First-principles data

ligand-release step Mo((CH3)3CN)2(N(CH3)2)2_ads → Mo((CH3)3CN)(N(CH3)2)2_ads + (CH3)3CN_ads on H-precovered Mo(321) (7.8 H per nm²), 1.67 nm² cell | r²SCAN+rVV10//rev-vdW-DF2 (remark: the same calculation in rev-vdW-DF2 missed its lab check on clean surfaces' barriers; the clean surface's value is doubtful) | transition-state energy relative to that on the clean surface, both referenced to the gas phase 0.67 eV
reaction RuCp2* → Ru(Cp)* + (Cp)* on Ru(10-15) precovered with 1.8 (Cp) per nm², 1.69 nm² cell | RPBE//rev-vdW-DF2 (remark: it binds differently on the clean surface) | transition-state energy relative to that on the clean surface, both referenced to the gas phase 1.21 eV
the reaction Mo((CH3)3CN)2(N(CH3)2)2* → Mo(CH3C(CH2)(CH3)N)((CH3)3CN)(N(CH3)2)2* + H* on Si-terminated tetragonal MoSi2(112) precovered with 4.8 H per nm², 1.65 nm² cell | RPBE//rev-vdW-DF2 (remark: it binds differently on the clean surface) | transition-state energy relative to that on the clean surface, both referenced to the gas phase 0.62 eV
bond-breaking step Rh(CH2CHCH2)3* → Rh(CH2CHCH2)2(CH2CHCH)* + H* on hydrogen-precovered rhodium (211), 11.2 H nm⁻², 1.78 nm² cell | RPBE//rev-vdW-DF2 (remark: only an estimate, as no saddle converged) | transition-state energy relative to that on the clean surface, both referenced to the gas phase 1.87 eV